DFT results

According to r2SCAN with semicore states, an O atom (bonded to 1 In, 1 Ga and 2 Zn at 1.93 to 2.19 Å) in non-crystalline In–Ga–Zn oxide with [In]:[Ga]:[Zn] = 1:1:2 (defect-free, quenched sample 4) (remark: such values missed their lab check; a learned potential made the glass) has a ¹⁷O quadrupole coupling constant (C_Q) of 2.27 MHz.
According to HSE06 on r2SCAN geometries, an O atom (bonded to 3 In at 2.07 to 2.17 Å) in amorphous In2O3 (defect-free, quenched sample 4) (remark: such values missed their lab check; a learned potential made the glass) has a ¹⁷O quadrupole coupling constant (C_Q) of 4.51 MHz.
According to HSE06 on r2SCAN geometries, an O atom (bonded to 1 In and 2 Ga; to 1 In, 2 Ga and 1 Zn without the defect; 3.03 Å from the defect) at an O vacancy (charge 0; the missing O was bonded to 2 In and 1 Ga; nearest metals Ga at 1.6 Å, In at 1.7 Å, In at 2.5 Å, In at 3.5 Å and In at 3.5 Å) in amorphous InGaZnO4 (cooled at 270 K/ps) (remark: such values missed their lab check; a learned potential made the glass) has a ¹⁷O quadrupole coupling constant (C_Q) of 3.12 MHz.
According to LAK on r2SCAN geometries, an O atom (bonded to 3 Ga; 3.53 Å from the defect) at an O vacancy (charge +2; the missing O was bonded to 3 Ga; nearest metals Ga at 2.3 Å, Ga at 2.4 Å, Ga at 2.7 Å, Ga at 3.0 Å and Ga at 3.3 Å) in non-crystalline Ga2O3 (remark: such values missed their lab check; a learned potential made the glass) has a ¹⁷O quadrupole coupling constant (C_Q) of 5.57 MHz.
At the LAK on r2SCAN geometries level, an O atom (bonded to 3 In and 1 Ga; 3.26 Å from the defect) at an O vacancy holding one H (charge +1; as H on metal; the missing O was bonded to 2 In and 2 Zn; nearest metals In at 2.0 Å, Zn at 2.2 Å, In at 2.3 Å, Zn at 2.6 Å and In at 3.4 Å) in non-crystalline In–Ga–Zn oxide with [In]:[Ga]:[Zn] = 4:2:3 (remark: such values missed their lab check; a learned potential made the glass) shows a ¹⁷O quadrupole coupling constant (C_Q) of 2.74 MHz.
According to HSE06 on r2SCAN geometries, an O atom (bonded to 3 Ga at 1.84 to 1.99 Å) in non-crystalline In–Ga–Zn oxide with [In]:[Ga]:[Zn] = 2:2:1 (defect-free, quenched sample 5) (remark: such values missed their lab check; a learned potential made the glass) has a ¹⁷O quadrupole coupling constant (C_Q) of 5.62 MHz.
At the r²SCAN level, an O atom (bonded to 3 In and 1 Ga; 3.75 Å from the defect) at interstitial H (charge +1; as a hydroxyl; nearest metals In at 2.6 Å, In at 2.6 Å, In at 3.0 Å, In at 3.1 Å and In at 3.2 Å) in non-crystalline In–Ga–Zn oxide with [In]:[Ga]:[Zn] = 10:1:1 (remark: such values missed their lab check; a learned potential made the glass; includes a lasting rearrangement of the glass) shows a ¹⁷O quadrupole coupling constant (C_Q) of 1.75 MHz and a quadrupolar asymmetry parameter ηQ of 0.34.
According to LAK on r2SCAN geometries, an O atom (bonded to 3 Ga at 1.81 to 1.88 Å) in amorphous In-Ga-Zn oxide (In:Ga:Zn = 1:3:2) (defect-free, quenched sample 3) (remark: such values missed their lab check; a learned potential made the glass) has a ¹⁷O quadrupole coupling constant (C_Q) of 3.78 MHz.